Computed values

| crystal | symmetry | case | functional | remark | result |
|---|---|---|---|---|---|
| 4H-SiC(0001), with one OH on each top Si atom | - | surface C atom (bonded to O and 3 Si; 2.2 Å below the adsorbate-free surface's top heavy atom) beside reacted F2 (split into F (on Si) and HF (with H from the slab, with no bond to the surface)), coverage 1.02 per nm² | HSE06 ΔSCF on r2SCAN+rVV10 geometries | an idealized termination; other products may be lower | carbon 1s ionisation energy referred to the adsorbate-free surface's vacuum level after calibration against a single measured line 289.23 eV; ΔE_B(C 1s) relative to the substrate line 1.38 eV |
| La-doped 180° (110) domain wall (La on the Hf site) in the polar orthorhombic Pca2_1 phase of Hf0.5Zr0.5O2 | - | with the tetragonal pattern reversed and the polar layers in register, cations ordered in planes that alternate along c, charge -1, defect at (0, 0, 0) of the non-polar parent's cell, one defect per 74 Å² of wall | HSE06 on r2SCAN+rVV10 geometries | not checked against measurements; the wall slides freely from some places; the wall is held partway through a step, so it depends on the defects' spacing; uncorrected for its images' field, which can attract the wall | binding energy between defect and domain wall, E_b > 0 for attraction 0.100 eV |
| Co_i in amorphous Al2O3 | - | charge state 0, averaged over the lowest-energy site in each cell | DD-PBE0 on r2SCAN geometries | not checked against measurements; a learned potential made the glass; the glass settled further in some cells; this method may prefer other sites | solution energy with a gas-phase Co atom as reference -0.27 eV |
| zinc-blende SiGe | F-43m | S on Si's site, an ordered alloy, net spin 0 μB at charge +2 and 1 μB at charge +1 | DD-r2SCAN | such values missed their lab check | Franck–Condon energy E_FC in final charge state +2, from the ground-state geometry of initial charge state +1 0.03 eV; mean number of phonons emitted (Huang–Rhys factor) on relaxing in charge state +2 from the charge +1 geometry 1.2; energy of the effective phonon mode at charge +2, 1D configuration coordinate for the +2/+1 transition 27 meV; Franck–Condon energy E_FC in final charge state +1, from the ground-state geometry of initial charge state +2 0.03 eV; mean number of phonons emitted (Huang–Rhys factor) on relaxing in charge state +1 from the charge +2 geometry 1.2; energy of the effective phonon mode at charge +1, 1D configuration coordinate for the +2/+1 transition 27 meV |
| c-boron arsenide | - | Li interstitial defect (Li_{i}), charge state +1, free-carrier scattering neglected | HSE06 (partly with r2SCAN force constants) + T-matrix and Boltzmann transport | the same calculation in r2SCAN missed its lab check on dopants that give free carriers | κ_ph (T = 300 K, n_def = 1 × 10¹⁷ cm⁻³) 1610 W/m·K; k_L (300 K, defect conc. 1e18 cm⁻³) 1510 W/m·K; κ_L at room temperature with 1 × 10¹⁹ defects/cm³ 982 W/m·K; 300 K lattice thermal conductivity at a defect density of 1E20 cm-3 347 W/m·K; lattice thermal conductivity at room temperature for a defect concentration of 1 × 10²¹ cm⁻³ 128 W/m·K |
| w-aluminum nitride | - | vacancy-assisted diffusion of substitutional Sc on Al sites, path: the lowest for long-range travel within one plane, charge -3 | r2SCAN | not checked against measurements | migration energy ΔE_m 2.50 eV |
| NH3* + Cl* → NH2* + HCl* on the Mo/N-terminated β-Mo2N(001) surface | - | - | harmonic transition-state theory on rev-vdW-DF2 | this method missed its lab check on barriers | log10 k_b (s⁻¹ per site, unit coverages) at 300 °C 11.9 |
| ruthenium aluminide (RuAl) | Pm-3m | under uniaxial strain perpendicular to (111), in-plane lattice parameters fixed | PBEsol | past the first instability in r2SCAN | true stress at 36% tensile strain 33.0 GPa; true stress at 39% tensile strain 32.8 GPa; true stress at 42% tensile strain 32.6 GPa; true stress at 45% tensile strain 32.4 GPa; true stress at 48% tensile strain 32.1 GPa |